Calculated properties

r²SCAN run on SnLaAl (I4/mmm) finished: ρ_calc = 5.873 g/cm^3, mean nearest-neighbour (NN) spacing = 3.113 Å, a = 4.554 Å, c lattice constant = 15.52 Å, mean distance d_avg of the 12 nearest atoms from the Al site = 3.182 Å
GGA-PBEsol run on Bi₄Se₃ (R-3m) finished: ρ_calc = 8.592 g/cm^3, mean nearest-neighbour (NN) spacing = 2.953 Å, a = 4.264 Å, c lattice constant = 39.51 Å, first-shell ⟨d⟩ at the Se site = 2.978 Å [experimental value: a = 4.27, c = 39.9 Å (single crystal)]
r²SCAN run on Hg₅S₄Se (Cm) finished: ρ_calc = 7.526 g/cm^3, mean nearest-neighbour (NN) spacing = 2.574 Å, a = 14.03 Å, unit-cell parameter b = 4.227 Å, c lattice constant = 10.36 Å, lattice angle β of the conventional cell = 119.6 °
r²SCAN run on Au7Ge (Fm-3m) finished: ρ_calc = 17.08 g/cm^3, mean nearest-neighbour (NN) spacing = 2.922 Å, a = 8.265 Å, mean distance d_avg of the 12 nearest atoms from the Au site = 2.922 Å